First-principles data

## Ba2RuIrSi2 (P-4m2)
r2SCAN+rVV10 results
5d-projected local density of states at the Fermi level per eV per barium atom: 0.60
4d-projected local density of states at the Fermi level per eV per ruthenium atom: 0.46
5d-projected local density of states at the Fermi level per eV per iridium atom: 0.23
3p-projected local density of states at the Fermi level per eV per silicon atom: 0.23

## Zr5Sb4 (P6_3/mcm)
DFT (r2SCAN) results
4d-projected local density of states at the Fermi level per eV per zirconium atom: 1.01
5s-projected local density of states at the Fermi level per eV per antimony atom: 0.019
5p-projected local density of states at the Fermi level per eV per antimony atom: 0.17

## Y3Mg2Ag (P4/mmm)
DFT (r2SCAN) results
4d-projected local density of states at the Fermi level per eV per yttrium atom: 1.08
4d-projected local density of states at the Fermi level per eV per silver atom: 0.058

## Co3CuAl4 (P4/mmm)
DFT (r2SCAN) results
3d-projected local density of states at the Fermi level per eV per cobalt atom: 0.34
3d-projected local density of states at the Fermi level per eV per copper atom: 0.057
3p-projected local density of states at the Fermi level per eV per aluminum atom: 0.12

## Ru3IrGa4 (Pmmm)
DFT (r2SCAN) results
4d-projected local density of states at the Fermi level per eV per ruthenium atom: 1.43
5d-projected local density of states at the Fermi level per eV per iridium atom: 0.52
4s-projected local density of states at the Fermi level per eV per gallium atom: 0.016
4p-projected local density of states at the Fermi level per eV per gallium atom: 0.11

## La10Sn3Sb3 (P-62m)
DFT (r2SCAN) results
5d-projected local density of states at the Fermi level per eV per lanthanum atom: 0.80
4f-projected local density of states at the Fermi level per eV per lanthanum atom: 0.065
5s-projected local density of states at the Fermi level per eV per tin atom: 0.008
5p-projected local density of states at the Fermi level per eV per tin atom: 0.12
5s-projected local density of states at the Fermi level per eV per antimony atom: 0.009
5p-projected local density of states at the Fermi level per eV per antimony atom: 0.082

## Y4Ni3Bi8 (P-4m2)
r2SCAN+rVV10 results
4d-projected local density of states at the Fermi level per eV per yttrium atom: 0.47
3d-projected local density of states at the Fermi level per eV per nickel atom: 0.67
6s-projected local density of states at the Fermi level per eV per bismuth atom: 0.022
6p-projected local density of states at the Fermi level per eV per bismuth atom: 0.38

## MnAu3 (P4/mmm)
DFT (r2SCAN) results
3d-projected local density of states at the Fermi level per eV per manganese atom: 0.28
5d-projected local density of states at the Fermi level per eV per gold atom: 0.073